DFT results

1. FeIrMn2 [Fm-3m, No. 225], +1% uniaxial deformation along [001]: LDA D(E) averaged from about 0.2 eV below to about 0.2 eV above EF 1.041 states/eV per atom, average Fermi velocity 2.924 10⁵ m/s, spin polarization P close to the Fermi level 68.98 %, largest on-site spin moment 2.349 μ_B, strain energy per atom 0.320 meV atom⁻¹, uniaxial stress (tension positive) 0.849 GPa
2. Sr2Ag2AsBi [P-6m2, No. 187]: r2SCAN (remark: doubtful) D(E) averaged from about 0.2 eV below to about 0.2 eV above EF 0.028 states/eV per atom
3. La2PtZn [P4/mmm]: SCAN D(E) averaged from about 0.2 eV below to about 0.2 eV above EF 0.739 states/eV per atom, average Fermi velocity 4.568 10⁵ m/s
4. YGa2 [P6/mmm, No. 191]: PBEsol D(E) averaged from about 0.2 eV below to about 0.2 eV above EF 0.413 states/eV per atom, average Fermi velocity 6.384 10⁵ m/s, arithmetic mean of the Voigt and Reuss shear moduli 58.93 GPa, E_Hill 142.4 GPa, C11 190.3 GPa, C12 55.58 GPa
5. GaNbZr2H6 [Amm2, No. 38], pressure: 1.5 GPa: optB88-vdW D(E) averaged from about 0.2 eV below to about 0.2 eV above EF 0.375 states/eV per atom
6. InAlAs2 [P-3m1]: PBEsol+D3(BJ) D(E) averaged from about 0.2 eV below to about 0.2 eV above EF 0.382 states/eV per atom, average Fermi velocity 6.547 10⁵ m/s
7. Zr2VRu3Si3 [Amm2, No. 38], (001) plane strained biaxially by -1%: BLYP D(E) averaged from about 0.2 eV below to about 0.2 eV above EF 0.613 states/eV per atom, spin polarization P close to the Fermi level 12.19 %, largest on-site spin moment 0.813 μ_B
8. gamma-TiH [P4_2/mmc, No. 131]: r2SCAN D(E) averaged from about 0.2 eV below to about 0.2 eV above EF 0.481 states/eV per atom, average Fermi velocity 2.779 10⁵ m/s